Simulation summary

Q: What does r2SCAN+rVV10 give for a Ni dopant on a Cr site (NiCr) in TaNb2CrN2 (P4/nmm, tetragonal) (sublattice concentration 1/8)?
A: The substitution energy E_sub is 1.0 eV.

Q: What does PBEsol give for a (110) thin film of Ta8Zn (about 14 Å thick, with niobium in place of the outermost tantalum)?
A: The average nearest-neighbour interatomic distance is 2.759 Å, the separation of the outermost nuclei along the surface normal is 11.13 Å and the distance from a substituent to the closest unsubstituted atom of the slab is 2.742 Å.

Q: What does MACE-MPA-0 (machine-learned potential) give for Cd2ZnO3 (Imm2, orthorhombic)?
A: The bulk modulus B is 103 GPa.

Task: estimate the PBEsol result for AgO (P4_2/mmc, tetragonal).
Answer: density of states N(E) averaged over approximately E_F ± 0.4 eV 0.483 states/eV per atom, polycrystalline shear modulus in the Voigt-Reuss-Hill approximation 10.58 GPa, aggregate Young's modulus Y (VRH) 30.85 GPa, elastic stiffness constant C11 143.4 GPa, elastic stiffness constant C12 87.06 GPa and elastic stiffness constant C13 119.9 GPa

Q: What does SevenNet-l3i5 (machine-learned potential) give for Ir substituting for Co (6-fold site) in Hf4Co7Ge6 (Im-3m) (1 in 14)?
A: The substitution energy E_sub is -0.2 eV.

Q: What does r2SCAN give for Pd5Al6 (C2/m, monoclinic)?
A: The density of states N(E) averaged over approximately E_F ± 0.4 eV is 0.298 states/eV per atom.

Q: What does AK13 give for YInSe2S (Cm, monoclinic) (remark: doubtful)?
A: The harmonic mean of the directional hole effective masses is 1.074 m0.

Task: estimate the r2SCAN result for Hf6CN2 (P-31m, trigonal).
Answer: formation enthalpy -1.2 eV atom⁻¹

Task: estimate the HSE06 result for Lu substituting for Ba in cubic BaFeO3 (Pm-3m) (1 in 8) (remark: doubtful).
Answer: degree of spin polarisation around E_F 99.94 %

Task: estimate the r2SCAN result for Cs2SrZn2Se4 (C2/m).
Answer: average volume per atom 31 Å³/atom

Task: estimate the HSE06 result for a neutral Cd vacancy (VCd) (site 2 of 2) in PbCd2Hg2Se5 (P1, triclinic) (30-atom host supercell).
Answer: theoretical maximum gap around the Fermi energy 1.055 eV and theoretical E_LUMO − E_HOMO 0.136 eV

Q: What does PBEsol give for a neutral Ti-on-Al antisite (next to 5 Al, 8 Co and 1 Ti) in TiCo5Al4 (P4/mmm) (40-atom cell, from the pure elements)?
A: The E_f is 0.3 eV.